{"compound": "SnSi5", "space_group": "P3m1", "system": "-1% biaxial strain in the (0001) plane", "method": "DFT-PBE", "remark": "without LO-TO splitting", "highest zone-center phonon frequency [cm-1]": 480}
{"compound": "GeSi5C6", "space_group": "P3m1", "method": "DFT-PBEsol", "remark": "without LO-TO splitting", "highest zone-center phonon frequency [cm-1]": 920}